{"compound": "a-Al-Sn-Zn-O (Al:Sn:Zn = 1:2:4) containing an H_i defect", "system": "site mean", "method": "HSE", "remark": "a learned potential made the glass; not checked against measurements; a larger cell would probably lower r2SCAN's barrier at some sites", "lowest single-hop barrier from metal-bound H to hydroxyl, charge state -1 [eV]": 0.93}
{"compound": "zinc blende AlN with Mg on 12.5% of the cation sites and W on 4.17% of the cation sites", "system": "stress-free, one quasi-random Al40Mg6W2N48 cell", "method": "HSE06 on r2SCAN+rVV10 geometries", "remark": "not checked against measurements", "E_VBM − E_VBM(wurtzite), aligned at the anions [eV]": 0.25, "CBO with respect to the wurtzite phase (anion-aligned, positive if higher than in wurtzite) [eV]": -0.12}
{"compound": "the reaction Si3H8* → SiH3SiH2SiH2* + H* on Si-terminated MnP-type RhSi(011) (axes b < a < c) precovered with 4.4 CH2CHCH2 per nm²", "system": "1.58 nm² cell", "method": "harmonic transition-state theory on r2SCAN+rVV10//rev-vdW-DF2", "remark": "the same calculation in rev-vdW-DF2 missed its lab check on clean surfaces' barriers; the layer rearranges into a higher form than its reference, and a lower one may exist", "log10 k_fwd (s⁻¹) at 200 °C": -4.4, "log10 k_fwd (s⁻¹) at 300 °C": -1.6, "log10 k_fwd (s⁻¹) at 400 °C": 0.4, "log10(reaction probability per collision from the gas) at 300 °C, site blocking by the layer ignored": -14.3}
{"compound": "barium-doped Hf0.5Zr0.5O2, antipolar orthorhombic phase (Pbca), 3.12% of cation sites doped, 1.56% of oxygen sites vacant as compensation", "system": "in-plane cell vectors of the polar phase's (001) plane scaled by 0% biaxial strain, own orientation of lowest energy, one special quasi-random Zr16Hf15BaO63 cell", "method": "r²SCAN", "remark": "not checked against measurements", "shortest pseudocubic lattice parameter [Å]": 5.054, "intermediate pseudocubic lattice parameter [Å]": 5.103, "longest pseudocubic axis [Å]": 5.288}
{"compound": "Ge_i near the HfO2/SiO2/Si0.75Ge0.25(001) interface (Si0.75Ge0.25 strained to Si)", "system": "1.4 Å into the amorphous SiO2 from interface 4, the lower (001) face of Si0.75Ge0.25 against SiO2, bonded to 3 O at charge +2, bonded to 1 H + 1 O + 2 Si at charge 0", "method": "HISS", "remark": "one site in one model; shallow levels aren't counted; the defect moves or rebonds away from this site", "stable charge state across the Si0.75Ge0.25 band gap [e]": 0.00}
{"compound": "MoP", "space_group": "P-6m2, No. 187", "system": "Be diffusion by exchange with a vacancy, occupying the Mo lattice site, associated with a missing Mo atom", "method": "optB86b-vdW on r2SCAN geometries", "remark": "not checked against measurements; a structure wasn't relaxed in its final electronic state", "solute–vacancy binding energy (positive = attractive) [eV]": 0.29}
{"compound": "niobium-doped rutile GeO2 (P42/mnm), 4.17% Ge-site substitution, 1.5×10²¹ cm⁻³", "system": "regularly spaced neutral dopants, constrained to the pristine r2SCAN cell, no SO coupling", "method": "HSE06 on r2SCAN geometries", "remark": "not checked against measurements", "fraction of the conduction band edge state on niobium [%]": 0.4, "minority-minus-majority spin splitting of the conduction band minimum (CBM) [eV]": 0.009}
{"compound": "RuAl", "space_group": "Pm-3m, No. 221", "system": "C-O interstitial pair, CsCl structure type, 108 lattice sites, pair separation 4.21 Å, no common host nearest neighbours, C with 2 Al and 4 Ru nearest neighbours, O with 2 Al and 2 Ru", "method": "r²SCAN", "relaxation volume difference ΔΩ_rel (pair minus sum of isolated defects) [Å³]": 0.3, "largest shift in position of any host atom [Å]": 0.43, "Bader charge on C [e]": -1.52, "closest C-Al contact [Å]": 1.93, "Bader charge on O [e]": -1.44, "closest O-Al contact [Å]": 1.81}
{"compound": "dissociation of Zn(Me-amd)(C2H5)* into Zn(C2H5)* and Me-amd* on Ni(111)", "system": "Me-amd: N,N'-dimethylacetamidinate", "method": "RPBE//rev-vdW-DF2", "remark": "this method puts whole depositions too far uphill", "surface reaction energy ΔE, each adsorbate in its own cell [eV]": -0.87}
{"compound": "H-covered AlN(0001)", "system": "reaction SiH2Cl2(g) + H* → SiH2Cl* + HCl(g) (exchange with a surface group; the molecule's Si atom gives one of its own H atoms to the leaving group, and takes the surface's) at a surface Al atom, H on three top atoms in four, 1.00 nm² cell", "method": "r2SCAN+rVV10", "remark": "its k-points omit Γ, so the gap may be too wide", "position of the slab's highest filled level on the vacuum scale prior to the reaction step [eV]": -8.14, "slab LUMO energy relative to vacuum before the reaction step [eV]": -4.11}
{"compound": "amorphous ternary oxide containing gallium and zinc in a mole ratio of 1 to 1", "system": "Zn atom (bonded to 4 O at 1.89 to 1.99 Å), defect-free quenched configuration #3", "method": "r2SCAN with semicore states", "remark": "such values missed their lab check; a learned potential made the glass", "zinc-67 quadrupolar coupling C_Q [MHz]": -10.8}
{"compound": "HfSi2", "space_group": "Cmcm, No. 63", "system": "free-standing (010) slab, 3.89 nm thick,, 26-atomic-layer slab, both surfaces Si-terminated, unrelaxed spacing of 2.10 Å to the subsurface Hf layer, T = 300 K, transport along [001]", "method": "r²SCAN", "remark": "not checked against measurements", "ballistic conductance per unit width at E − EF = -0.2 eV [G₀/nm]": 20.1, "ballistic conductance per unit width at E − EF = -0.1 eV [G₀/nm]": 19.4, "ballistic conductance per unit width at E − EF = +0.1 eV [G₀/nm]": 21.1, "ballistic conductance per unit width at E − EF = +0.2 eV [G₀/nm]": 23.2}
{"compound": "Co(0001) + 1.2 F nm⁻² (terrace)", "system": "etch step *Co + *F → CoF(g) (the Co is an adatom, and takes F from the terrace), 0.84 nm² surface cell", "method": "RPBE//r2SCAN+rVV10", "remark": "not checked against measurements; its electronic state is in doubt", "ΔE_reaction (product adsorbed, most stable form found) [eV]": -0.64}
{"compound": "4H-SiC", "space_group": "P63mc", "system": "Sc on Si's site next to Sc on Si's site, on the quasi-cubic site of Si and the quasi-cubic site of Si, net spin 1 μB at charge -1 and 0 μB at charge -2", "method": "HSE", "remark": "the pair isn't bound at some charges; such energies were too low in their lab check", "vertical transition energy for radiative electron capture, initial charge state -1 [eV]": 1.84, "vertical optical ionization energy, electron to the conduction band, initial charge state -2 [eV]": 2.55, "vertical transition energy for radiative hole capture, initial charge state -2 [eV]": 0.60, "Franck-Condon photoionization energy for hole release from charge -1 [eV]": 1.30}
{"compound": "WO2Cl2(ads) → WO2Cl(ads) + Cl(ads) on WSi2(112) (tetragonal, Si termination, O precoverage 12.9 nm⁻²)", "system": "surface cell area 1.24 nm²", "method": "optB88-vdW//rev-vdW-DF2", "remark": "this method puts whole depositions too far uphill; the surface itself rearranges; an adsorbed state may be short-lived; it may split as it lands; the layer rearranges into a higher form than its reference, and a lower one may exist; may include a further rebuilding of the surface", "surface reaction energy ΔE, each adsorbate in its own cell [eV]": -0.92}
{"compound": "bare GaN(10-10)", "system": "C atom (in C2H5Al; bonded to 2 H, C and Al) of reacted AlEt3 (split into C2H5Al (on Ga and N) and 2 × C2H5 (on Ga)), coverage 1.01 per nm²", "method": "r2SCAN+rVV10", "remark": "other products may be lower", "C-H bond distance [Å]": 1.09, "C-C bond distance [Å]": 1.54, "C-Al bond distance [Å]": 1.95, "Δz above the uppermost heavy atom of the adsorbate-free surface [Å]": 3.0}
{"compound": "IrSi", "space_group": "Pnma, No. 62", "system": "one I atom captured by the Ir monovacancy, I with 6 Si and 4 Ir neighbors, including Ir vacancy formation, chemical potentials from gaseous I2 for I and the pure element for Ir", "method": "r2SCAN+rVV10 on rescaled r2SCAN geometries", "remark": "not checked against measurements", "energy of solution ΔE_sol (ZPE not included) [eV]": 5.47, "solution energy E_sol with r²SCAN ZPE [eV]": 5.49}
{"compound": "the reaction CH3CH2OH* → CH3CHOH* + H* on Ru(0001) precovered with 4.9 C2H5 per nm²", "system": "1.02 nm² cell", "method": "optB88-vdW//rev-vdW-DF2", "remark": "not checked against measurements; the layer has a lower arrangement that the search missed; the search may have missed a lower arrangement of the layer", "surface reaction energy ΔE, each adsorbate in its own cell [eV]": 0.32}
{"compound": "Ni2Al3", "space_group": "P-3m1", "system": "Cu on Al's site, the lowest of the inequivalent sites, rich limits set by the pure elements or spontaneous vacancies, ignoring other compounds", "method": "r²SCAN", "remark": "not checked against measurements", "defect formation energy of dissolved Cu, Ni-rich chemical potentials, bulk Cu reference [eV]": 0.36, "defect formation energy of dissolved Cu, Al-rich chemical potentials, bulk Cu reference [eV]": 1.43}
{"compound": "amorphous Si3N4 functionalized with NH2 (4.3/nm²) and NH (4.3/nm²)", "system": "etch step (*N)2(*NH)Si(NH2) + HF(g) + NH3(g) → (*N)2(*NH)SiF + NH3(g) + NH3(g) (HF replacing NH2, with NH3 as the proton's relay), scission of the 1.71 Å bond at the Si with starting Si-N bonds of 1.71, 1.71, 1.81 and 1.85 Å, in-plane cell area 1.16 nm²", "method": "transition-state theory on RPBE//r2SCAN+rVV10", "remark": "r2SCAN+rVV10 missed its lab check on barriers; a proton is already shared or passed in the adsorbed state; its edge-sharing tetrahedra may be unusually reactive; one patch of a glass that a learned potential made; one site of one small amorphous model; the surface is metastable, as it has a lower form", "log10(k/s⁻¹) for barrier crossing from the adsorbed state at 25 °C": -8.8, "log10(k/s⁻¹) for barrier crossing from the adsorbed state at 250 °C": 0.9, "log10(k/s⁻¹) for barrier crossing from the adsorbed state at 600 °C": 6.0}
{"compound": "substitutional F at the O site in a-InGaZnO with In:Ga:Zn = 1:3:6", "system": "n-type limit (EF at the CBM), ½F2 and ½O2 reservoirs, O site with pre-defect bonds Zn–O 1.92 and 1.97 Å, Ga–O 2.03 Å, In–O 2.23 Å", "method": "r²SCAN", "remark": "a learned potential made the glass; not checked against measurements; one site in one model; a lower form of another sort isn't counted", "formation energy in charge state +1 [eV]": -0.74}
{"compound": "bare InP(110)", "system": "Si atom (in Cl3Si; bonded to 3 Cl, and to In of the surface) of the adsorbed product of the step Si2Cl6 → SiCl3* + SiCl3* (SiCl3 = trichlorosilyl), coverage 0.68 per nm²", "method": "r2SCAN ΔSCF on r2SCAN+rVV10 geometries", "remark": "its lab check passed, but had no case like this; the product may have lower forms", "binding energy Eb of the silicon 2p3/2 level with respect to the vacuum level of the surface without adsorbates (calibrated to one measured line) [eV]": 106.94}
{"compound": "amorphous In-Ga oxide (In:Ga = 1:2)", "system": "Ga atom (bonded to 4 O at 1.81 to 1.92 Å) (the higher in coupling of 2 such), defect-free, quenched sample 6", "method": "LAK on r2SCAN geometries", "remark": "such values missed their lab check; a learned potential made the glass", "C_Q(⁷¹Ga) [MHz]": 20.0}
{"compound": "amorphous ternary oxide containing indium and zinc in a mole ratio of 2 to 1", "system": "Zn atom (bonded to 4 O; 3.60 Å from the defect) at interstitial H (charge -1; as a hydroxyl; nearest metals Zn at 2.1 Å, Zn at 2.4 Å, In at 2.7 Å, In at 2.8 Å and In at 2.9 Å)", "method": "r²SCAN", "remark": "such values missed their lab check; a learned potential made the glass; it may ionize in a larger cell; metals trap two of the electrons, and in HSE06 such forms are almost never as stable as charge +1", "zinc-67 quadrupolar coupling C_Q [MHz]": -22.4, "EFG asymmetry parameter η": 0.74}